Simulation summary

According to LDA, Ga2PAs in F-43m has a volume per atom of 21 A^3/atom.
At the PBE level, Au4P4PbSn in #38 (at 4 GPa) shows a length of lattice vector a of 11.21 Å, a lattice constant b of 3.200 Å, a cell length c of 11.39 Å, a ρ of 10.06 g/cc, an avg. NN distance r_NN of 2.381 Å and a smallest first-neighbour distance of tin of 2.843 Å.
According to MACE-MPA-0+D3(BJ) (machine-learned potential), Hf2SnSiO8 in I-4m2 (+1.5% biaxial strain in the (100) plane) has a volume per atom of 12 A^3/atom.
At the r²SCAN+rVV10 level, GeO3Sn in #12 shows a volume per atom of 13 A^3/atom.